single Hf atom adsorbed on Au(111); transition-state theory on PBEsol with r²SCAN+rVV10's prefactor (remark: the same calculation in r2SCAN+rVV10 missed its lab check on barriers; the adatom is metastable, as it's lower once it enters or rearranges the surface); rate per path of hopping in the easiest direction (25 °C): 5.7e+10 s⁻¹; rate per path of hopping in the easiest direction (100 °C): 1.2e+11 s⁻¹
a shorted capacitor of tetragonal (P4mm) PbTiO3 (001) between Ni-ended NiAl(001) electrodes, 16 cation planes thick, ending in TiO2 below and PbO above, CsCl-type NiAl strained to fit the film, abrupt single-domain model; LDA on r²SCAN+rVV10 geometries (remark: not checked against measurements); energy difference between the polarities (polarized up minus down): 0.02 J/m²
α-quartz SiO2(10-10) with 7.6 vicinal silanols per nm², after adsorbing 6.1 HCl per nm², reaction HCl(g) → HCl(surface, split or whole), in-plane supercell area: 1.31 nm2; RPA@PBEsol//r²SCAN+rVV10 (remark: not checked against measurements); mean reaction energy (from zero up to this coverage): -0.22 eV
c-In2O3, Co_In, In site of S6 symmetry, charge state +1, 1 unpaired electrons, carrier scattering excluded, 1×10^20 cm^-3 defects; r²SCAN + T-matrix and Boltzmann transport (remark: this method missed its lab check on dopants that give free carriers; the defect's scattering is probably a little low; leaves out scattering by the defect's spin or reorientation; the change in the bonds probably reaches beyond the atoms calculated); lattice thermal conductivity at 300 K (with only the defect's force-constant change): 12.8 W/(m K)
monoclinic (P21/c) HfO2 with Ce on 12.5% of the cation sites, clamped to the polar phase's (001) plane at +2% biaxial strain, in its own lowest orientation, one quasi-random Hf28Ce4O64 cell; r²SCAN+rVV10; mean in-plane stress (positive if tensile): 0.3 GPa
a-Hf0.5Zr0.5O2/a-SiO2 stack, O atom (bonded to 3 Zr at 2.02 to 2.20 Å; 2.1 Å from the defect's centre; 5.1 Å into the amorphous Hf0.5Zr0.5O2 from the interface) at an O vacancy (charge +2; 5.6 Å into the amorphous Hf0.5Zr0.5O2 from the interface) in a stack; r²SCAN ΔSCF on HSE06 geometries (remark: atoms' shifts narrowly missed their lab check; one small model of the interface; includes a wider rearrangement of the stack); core-level O 1s binding-energy shift (relative to the mean line inside the amorphous Hf0.5Zr0.5O2 without the defect): 0.31 eV
TiAl [P4/mmm], free-standing 1.27 nm diameter [001] nanowire, indices of the four-atom cell, 32 atoms per repeat, as Al16Ti16; PBEsol on rescaled r²SCAN geometries; density of states at the Fermi level: 1.08 states/(eV atom)
zinc-blende InP [F-43m], Mg on In's site next to Sn on In's site, in its lowest form at each charge; HSE; lowest principal value of the elastic dipole (positive if it expands the crystal) (charge 0): -1.2 eV; middle principal value of the elastic dipole (positive if it expands the crystal) (charge 0): -1.2 eV; highest principal value of the elastic dipole (positive if it expands the crystal) (charge 0): -1.0 eV